First-principles data

ordered BaTe₀.₅SeS₀.₅ (P1, triclinic)
functional: MACE-MPA-0 (machine-learned potential)
bulk elastic modulus: 26 GPa

NbAsO₅ (P4/n, tetragonal)
functional: PET-OMat-S (machine-learned potential)
directionally averaged lattice thermal conductivity κ_L at room temperature: 6.984 W/(m·K)
phonon thermal conductivity perpendicular to the c-axis at room temperature: 8.230 W/(m·K)
c-axis phonon thermal conductivity κ_ph at room temperature: 4.490 W/(m·K)
average lattice thermal conductivity of the isotopically pure crystal at room temperature: 6.991 W/(m·K)

Cd₃Be₃S₅Te (P3m1, trigonal)
functional: WC
near-Fermi-level density of states (DOS, window half-width ≈ 0.4 eV): 0.071 states/eV per atom

HfTiAgCu (P4mm, tetragonal)
functional: DFT (LDA)
computed VBM–CBM gap: 0.0 eV

rock-salt NaCl (Fm-3m), +1.6% biaxial strain in the (110) plane
functional: PET-OMAD-S (machine-learned potential)
elastic strain energy: 1.697 meV atom⁻¹
average of the two in-plane principal stresses (tension taken as positive): 0.755 GPa

BaLaNi2Bi2 (P-3m1)
functional: DFT (r2SCAN)
lattice parameter a: 4.510 Å
c lattice constant: 9.336 Å
volumetric mass density: 8.196 g cm⁻³
average nearest-neighbour interatomic distance: 2.884 Å

YCuC₂ (Amm2, orthorhombic)
functional: SCAN+rVV10
remark: doubtful: it includes the strain energy of another functional's geometry
E_form: -0.2 eV atom⁻¹

Co4Rh (I4/m), +2% biaxial strain in the (001) plane, other dimensions held
functional: WC
net magnetic moment μ: 1.6 μB per atom

AlBN2 (Cm), at 3 GPa
functional: optB88-vdW
volume per atom: 9 Å3/atom

ordered Ca₄NSbTe₀.₅Se₀.₅ (Amm2, orthorhombic)
functional: hybrid DFT (HSE06)
remark: without LO-TO splitting
top zone-centre optical mode: 470 cm⁻¹

antiperovskite Ti₃InN
functional: PBEsol+DMFT
largest persistent d-electron local moment in the paramagnet: 0.249 Bohr magnetons
largest instantaneous d-shell magnetic moment: 1.619 Bohr magnetons
quasiparticle mass enhancement: 1.323

CdZn₅S₆ (Pmm2, orthorhombic)
functional: mBJ
computed lowest direct bandgap: 3.378 eV